Ca6HfS8 (Fm-3m) by DFT (PBEsol) → static permittivity 12.1
tetragonal KAuC2 (potassium gold carbide) (P42/mmc, tetragonal) by r2SCAN meta-GGA → static permittivity 8.5
cubic Ca6ZrSe8 (calcium zirconium selenide) (Fm-3m, cubic), at 4 GPa by r2SCAN meta-GGA → static permittivity 11.4
rhombohedral Na7TaO6 (sodium tantalum oxide) (R3, rhombohedral) by DFT (PBEsol) → static permittivity 12.3